hafnium oxide (HfO2), (100) thin film, ~12 Å thick | HSE06@PBE | ionization potential 8.9 eV
GaAlN2 (space group P3m1), (11-20) surface, 7.9 Å film | GGA-PBEsol | ionization potential 5.8 eV
MgHg2S2Se (space group P3m1), (11-20) face, film thickness 6.4 Å | HSE06@PBE | ionization potential 6.4 eV
ZnO, (10-10) film, about 11 Å thick, with Cd for the outermost Zn | GGA-PBE | ionization potential 5.1 eV
BAs (space group P6_3/mmc), 2D slab, 1 monolayer | optB88-vdW | ionization potential 5.1 eV
AlN, sheet | vdW-DF-cx | ionization potential 5.5 eV
barium strontium oxide (BaSr4O5) (space group Immm), (010) face, film thickness 10.4 Å | GGA-PBE | ionization potential 3.5 eV
gallium aluminum oxide (GaAlO3) (space group R-3), (0001) face, film thickness 17.9 Å | GGA-PBE | ionization potential 6.5 eV
TaSiC2 (space group P6_3mc), (10-10) face, film thickness 5.5 Å | GGA-PBE | ionization potential 5.0 eV
MnBi2Te4 (space group R-3m), sheet, 2 layers | r²SCAN+rVV10 | ionization potential 4.7 eV
wurtzite ZnSe (space group P6_3mc), (11-20) face, film thickness 6.1 Å | r²SCAN+D4 | ionization potential 6.2 eV [experiment: ZnSe (phase not stated): ionisation energy 6.82 eV (photothreshold)]
Sb2Te3 (space group R-3m), sheet, 1 layer | PBE+D3(BJ) | ionization potential 4.9 eV